Calculated properties

amorphous Ga-Zn oxide (Ga:Zn = 1:1), O atom (bonded to 2 Ga and 1 Zn; 3.15 Å from the defect) at interstitial H (charge -1; as a hydroxyl; nearest metals Zn at 2.2 Å, Zn at 2.3 Å, Zn at 2.4 Å, Zn at 2.5 Å and Zn at 2.8 Å) by r2SCAN (remark: not checked against measurements; a learned potential made the glass; metals trap two of the electrons; includes a lasting rearrangement of the glass; without the cell's charged background, about 0.2 eV higher per unit of positive charge; with the core hole its sign may differ) -> O 1s binding energy shift without final-state effects, relative to the O average in the defect-free film 0.10 eV, initial-state O 1s core-level binding energy shift relative to the same atom in the defect-free structure 0.00 eV
aqueous conversion of [Cd(C2H3N3)2(H2O)4]²⁺ (octahedral, singlet, ligand bound by 2 ring N, protonated at ring N ×2) to [Cd(C2H3N3)2(H2O)3]²⁺ (trigonal bipyramidal, singlet, ligand bound by 2 ring N, protonated at ring N ×2), balanced by liquid water; ligand, in any protonation state: 1,2,4-triazole by LC-ωPBE-D3(BJ)/SMD//B3LYP-D4 with no outer waters (remark: not checked against measurements) -> Gibbs energy change under standard-state conditions at 25 °C 7.9 kJ mol⁻¹
TiTaN₂ in I4₁/amd, tetragonal, Bi replacing N (BiN), chemically ordered alloy by r2SCAN (remark: not checked against measurements) -> Bi impurity formation energy, referenced to bulk Bi and N₂ 11.97 eV
Si(100)-2×1 slab with the dangling bond of every dimer atom saturated by one H, reaction Si-H* + LaCp3 → Si-La(C5H5)2* + CpH (ligand exchange on a hydrogen-ended surface), 1.18 nm² supercell by HSE06-D3(BJ)//r2SCAN+rVV10 with a ωB97M-V cluster correction (remark: not checked against measurements) -> reactant adsorption energy (negative if bound) -0.90 eV, ΔE_rxn (separated reactants → separated products) 0.98 eV, reaction energy from isolated reactants to adsorbed products (before desorption) 0.35 eV, desorption energy of the gaseous byproduct 0.63 eV
gaseous SbOBr, name: bromooxoantimony by binary-encounter-Bethe (BEB) theory on G0W0 levels//ωB97X-D3(BJ) (remark: this method missed its lab check) -> maximum total electron ionization cross section σ_max 10.2 Å²
Mo(CH₂CHCH₂)₄ + AlH₃ → MoH(CH₂CHCH₂)₃ + AlH₂(CH₂CHCH₂) (gas-phase ligand exchange) by ωB97M-V on a saddle from the learned potential OrbMol-v2 (remark: not checked against measurements; DFT didn't confirm this saddle) -> electronic energy of the transition state for step 2 of 2 on the singlet pathway relative to the separated reactants -44.5 kJ mol⁻¹
w-Al₀.₆₇Sc₀.₃₃N(0001) capacitor (Mo(110) electrodes, shorted, V = 0), 8 cation planes thick, ordered alloy with zigzag chains of the rarer cation, bcc Mo strained to fit the film, abrupt single-domain model, with 1/3 N added for each outermost cation at its top interface, polarized toward the top interface, at the interface that the polarization points toward by r2SCAN+rVV10 (remark: not checked against measurements) -> 2D density of Al(film)···Mo(electrode) close contacts 9.6 per nm², length of the shortest contact between aluminum in the film and molybdenum in the electrode 2.98 Å, mean contact distance between the film's aluminum and the electrode's molybdenum atoms 3.11 Å
amorphous In-Zn-O with In:Zn = 1:2, Zn atom (bonded to 5 O; to 4 O without the defect; 3.44 Å from the defect) at interstitial H (charge -1; as H on metal; nearest metals In at 1.8 Å, Zn at 1.9 Å, Zn at 2.1 Å, In at 2.9 Å and In at 2.9 Å) by LAK on r2SCAN geometries (remark: such values missed their lab check; a learned potential made the glass; usually not the lowest form at this charge) -> QCC C_Q for Zn-67 -18.5 MHz
bare rutile SnO2(110), etch step *SnBr + HBr(g) → *SnBr-Br + H (on 1 O) (HBr splitting its H-Br bond; once the site has reacted with 1 HBr), 1.29 nm² cell by RPBE//r2SCAN+rVV10 (remark: not checked against measurements; sensitive to the slab's thickness) -> reactant adsorption energy (negative if bound) 0.26 eV
tetragonal SrTiO₃, Os replacing Ti (OsTi), charge +1, spin 3/2, about C1 symmetry, nucleus: O with 2 Ti at 1.88 to 2.03 Å and 2 Sr at 2.68 to 2.70 Å, 4.27 Å from the atom with the most spin, mean of 2 alike by HSE06 (remark: some of the distortion may be the host's own) -> Fermi contact hyperfine coupling a_iso of ¹⁷O -0.32 MHz, A_dip(¹⁷O) (A∥ = A_iso + 2A_dip) -0.40 MHz, quadrupolar coupling constant χ of oxygen-17 -1.02 MHz, η 0.13, Voronoi spin population of the atom 0.005 electrons, p-orbital spin population in the atom's PAW sphere 0.004 electrons
wet-etch step in which aqueous HF₂⁻ breaks the Ta-O bond of the Ta₂O₅ cluster model TaO(OH)₂-OTaO(OH)₂, microsolvated by 3 extra waters, 1 mol/L etchant, metal binds the entering ligand first by r2SCAN-D4/SMD//B3LYP-D4 (remark: this method missed its lab check; the change with temperature is unreliable; the metal has fewer neighbors than in many solids, so may react far more easily than its film; the metal may hold too few waters; ωB97M-V's barriers on metals are below measured ones; forms with a further bridge, which can be much lower, were left out) -> lg(k/s⁻¹) per bond from Eyring theory at 80 °C and c(etchant) = 1 mol/L 3.6
F diffusion along the coincidence interface of Cu(111) with β-Si₃N₄(0001), 9:1 surface unit cells, twist angle 0°, in-plane strain in Si₃N₄ of -0.3% and -0.3% by RPBE (remark: the same calculation in r2SCAN missed its lab check; an idealized interface) -> Q along [1̄01] (formation + migration) 2.35 eV, Q along [12̄1] (formation + migration) 2.35 eV, change in diffusion activation energy from bulk to boundary (direction of lowest activation energy) 1.31 eV, activation energy in the easiest direction minus the bulk value, plus the segregation energy -1.23 eV
reaction Hf(cyclo[CCHCHCHCH])(NH)* → Hf(NH)* + cyclo[CCHCHCHCH]* on Hf/N-terminated HfN(100) by optB88-vdW//rev-vdW-DF2 (remark: this method puts whole depositions too far uphill) -> ΔE_rxn (species adsorbed separately) 1.34 eV
amorphous indium gallium zinc oxide with an atomic ratio of In:Ga:Zn = 1:2:1, O atom (bonded to 2 In, 1 Ga and 1 Zn; to 2 In and 2 Ga without the defect; 2.42 Å from the defect) at an O vacancy (charge 0; the missing O was bonded to 1 In and 2 Zn; nearest metals Zn at 1.6 Å, In at 1.6 Å, Zn at 1.9 Å, Ga at 3.4 Å and Ga at 3.6 Å) by LAK on r2SCAN geometries (remark: such values missed their lab check; a learned potential made the glass) -> ¹⁷O quadrupolar coupling constant C_Q 2.96 MHz
RuTi in Pm3̄m, cubic, Hf diffusion via vacancies, initial configuration Hf on Ru site plus V(Ru), ground-state pair has Hf shifted to the Ti site by PBEsol on r2SCAN geometries (remark: not checked against measurements; a structure wasn't relaxed in its final electronic state; may not be converged with the cell's size; the host rearranges differently round the pair and the lone vacancy) -> solute–vacancy binding energy (positive = attractive) 0.73 eV
isolated slab with 6 metal-atom layers built from bulk P21/c ZrO₂ in the (1̄11) orientation, bare, doped with 1 N for O and 1 F for O per 44 Å² cell, dopants in the outermost cation layer by r2SCAN on r2SCAN+rVV10 geometries (remark: the same calculation in r2SCAN+rVV10 missed its lab check) -> energy change on dopant segregation from the middle of the slab (negative if energetically preferred) -0.684 eV per N
4H-SiC, complex of a Si monovacancy and Sc replacing Si (VSi–ScSi), at the h site of Si and the k site of Si, spin moment 3 μB in charge state -2 and 2 μB in charge state -3 by HISS + one-dimensional multiphonon theory with HSE06 coupling (remark: the same atoms are lower as another defect; the spin is unsure; the pair isn't bound at some charges; from an extrapolated curve; other routes probably dominate; such values missed their lab check badly, and real capture can be far faster) -> electron trapping cross-section at room temperature, direct multiphonon mechanism, trap charge -2 before capture 3.4e-21 cm²
SiH2I2 adsorbed on hydroxylated wurtzite ZnO(0001), with 5.6 bridging OH per nm², coverage 0.92 per nm², intact by r2SCAN+rVV10 (remark: the slab has an unscreened polarization field; at best metastable, as a reacted form is lower in r2SCAN+rVV10; a bond of the surface opens) -> substrate deformation energy E_def,sub 1.22 eV, E(adsorbate in adsorbed geometry) − E(relaxed free adsorbate) 1.55 eV, interaction energy (E_int) of the distorted fragments, adsorbate and surface -4.53 eV, dispersion component of the adsorption energy from the nonlocal correlation functional -0.42 eV, ΔZPVE upon adsorption 0.03 eV, highest adsorbate harmonic frequency 2247 cm-1
Ir(chd)(ads) → Ir(cyclo[CH₂CHCHCHCHCH])(ads) + H(ads) on Ir(211), chd: 1,3-cyclohexadiene by rev-vdW-DF2 (remark: the barrier may be far too high, as the path may not begin at the reactant's lowest pose) -> modulus of the imaginary harmonic frequency of the transition structure on a rigid slab 469 cm-1, q_Bader(ads) at the TS 0.02 e, change in forward activation energy on including zero-point energy -0.12 eV
amorphous In-Ga-O with In:Ga = 1:5, H atom (neighbours In at 1.80 Å (which has 4 O), In at 2.33 Å (5 O); nearest O at 2.49 and 2.53 Å) at an O vacancy holding one H (charge 0; as H on metal; the missing O was bonded to 1 In and 2 Ga; nearest metals Ga at 1.7 Å, In at 1.9 Å, Ga at 2.3 Å, Ga at 3.3 Å and In at 3.4 Å) by LAK on r2SCAN geometries (remark: not checked against measurements; a learned potential made the glass; this form is never the stable one in HSE06) -> ¹H a_iso 264 MHz, smallest-magnitude principal value of the ¹H hyperfine tensor 261 MHz, middle eigenvalue of the ¹H hyperfine matrix (ordered by magnitude) 262 MHz, ¹H A-tensor principal value (largest by absolute value) 268 MHz
Ta₂C in P3̄m1, trigonal, Au interstitial (Auᵢ) by optB86b-vdW on r2SCAN geometries (remark: not checked against measurements) -> E_sol(Au) vs. bulk Au 6.61 eV
amorphous Ga-Zn-O with Ga:Zn = 1:5, Zn atom (bonded to 4 O at 1.84 to 2.46 Å), quenched sample no. 4, free of defects by r2SCAN with semicore states (remark: such values missed their lab check; a learned potential made the glass) -> QCC C_Q for Zn-67 48.1 MHz
a Si dangling bond (backed by three Si) near the interface of HfO2 on Si(001), 0.6 Å into the Si from interface 1, the upper (001) face of Si against HfO2, total charge 0, reaction: Si• + HCl → Si-Cl + H by HSE06 (remark: one path at one site in one model; the bonds that change differ from those named; the released atom ends up bonded, not free; not checked against measurements) -> energy of the initial state with respect to the neutral dangling bond plus free HCl 1.37 eV, saddle-point energy relative to the neutral dangling bond and HCl at infinite separation 1.48 eV, energy of the final state with respect to the neutral dangling bond plus free HCl -0.04 eV
reaction Co(iPr-dad)2(g) + 2 SiH4(g) → CoSi2(s) + 4 CH3CCH(g) + 4 HCN(g) + 10 H2(g), iPr-dad: 1,4-diisopropyl-1,4-diazabutadiene by r2SCAN+rVV10//rev-vdW-DF2 (remark: this method missed its lab check, putting depositions too far uphill) -> electronic energy change of the reaction, ΔE 16.10 eV, free energy change of the reaction at 200 °C, 1 bar of each gas 3.54 eV, free energy change of the reaction at 300 °C, 1 bar of each gas 1.37 eV, free energy change of the reaction at 400 °C, 1 bar of each gas -0.83 eV
Si on Ga's site with added H near the interface of Si3N4 on the polar faces of GaN, in the GaN, 5.9 Å away from interface 1 with Si₃N₄, gallium face (0001) by r2SCAN (remark: one site in one model; the passivant doesn't stay bonded at the defect; not checked against measurements) -> binding energy of H relative to a free H atom (positive if bound), charge state +1 before and after binding 0.11 eV, H binding energy E_b (free-atom reference, E_F at the GaN VBM, positive = bound) 2.27 eV, BE w.r.t. free H atom (positive = bound, midgap E_F in GaN) 1.09 eV
the aqueous cleavage of the Si-N bond of Si(OH)3-NHSi(NH2)3 (a cluster model of silicon nitride) by acid hydrolysis with H3O⁺, 3 further explicit waters, etchant at 1 mol/L, associative path by PBE0-D3(BJ)/SMD//B3LYP-D4 (remark: this method missed its lab check; the change with temperature is unreliable; ωB97M-V's Si-N barriers are far below those from measured etch rates) -> lg(k/s⁻¹) per bond from Eyring theory at 80 °C and c(etchant) = 1 mol/L 4.2, lg(k/s⁻¹) per bond from Eyring theory at 160 °C and c(etchant) = 1 mol/L 5.7
wurtzite GaN with Mg on 16.7% of the cation sites and Hf on 16.7% of the cation sites, (0001) film at -2% biaxial strain, one quasi-random Ga32Mg8Hf8N48 cell, uniform polarization reversal through the layered hexagonal structure by HSE06 on r2SCAN+rVV10 geometries -> calculated band gap (at the transition state) 2.70 eV
V_N–2H complex near the Al₂SiO₅/GaN(0001) interface, in the GaN, 1.5 Å away from interface 1 with Al₂SiO₅, gallium face (0001) by TASK (remark: one site in one model; a metastable level in HSE06; the passivant doesn't stay bonded at the defect; the defect moves or rebonds away from this site; includes a wider rearrangement of the stack; the same calculation in HSE06 missed its lab check) -> +4/+3 CTL relative to the GaN VBM 0.85 eV
P42/nmc tetragonal HfO₂, Y on 6.25% of cation sites, compensating O vacancies on 1.56% of O sites, in-plane cell vectors of the polar phase's (001) plane scaled by 0% biaxial strain, own orientation of lowest energy, one special quasi-random Hf₃₀Y₂O₆₃ cell by PBEsol (remark: not checked against measurements; the tetragonal cell is distorted, and is tetragonal only on average) -> b_pc (a_pc ≤ b_pc ≤ c_pc) 5.086 Å
wurtzite GaN in P63mc, Sc on Ga's site next to a vacancy of N, charge -1, spin 1, about Cs symmetry, nucleus: Ga with 4 N at 1.94 to 1.95 Å, 5.08 Å from the atom with the most spin by r2SCAN on HSE06 geometries (remark: the ground state is unsure) -> Voronoi spin population of the atom 0.013 electrons
clean Ge(111)-2×2 with adatoms, reaction GeCl4(g) → GeCl3* + Cl* (dissociative adsorption; GeCl3 goes to the Ge rest atom and Cl to the Ge adatom) at an adatom and the nearest rest atom (bare Ge and bare Ge), 1.66 nm² cell by r2SCAN+rVV10 (remark: this method missed its lab check on barriers; the saddle may be that of another motion) -> forward reaction barrier from the adsorbed state 0.02 eV, E_TS − E(separated reactants) -0.50 eV, reverse activation energy 1.47 eV, overall reaction barrier, maximum energy rise from any state to a subsequent state 0.02 eV
ZrO₂ (polar orthorhombic, No. 29) doped with Ge and Ce on 3.12% and 3.12% of the cation sites respectively, zero stress, single Zr₃₀GeCeO₆₄ SQS, single domain, axis 1 ∥ long axis, axis 3 ∥ P (fluorite reference) by HSE06 (remark: not checked against measurements) -> stiffness matrix element C11 310 GPa, stiffness matrix element C22 391 GPa, stiffness matrix element C33 393 GPa, stiffness matrix element C23 132 GPa, stiffness matrix element C13 92 GPa, stiffness matrix element C12 120 GPa